First-principles data

| crystal | symmetry | theory | calculated smallest direct gap [eV] |
|---|---|---|---|
| NaZrPO5 | C2/c | TM | 4.231 |
| Sc₄Au₄Te₇Se | R3m | HSE06 | 0.862 |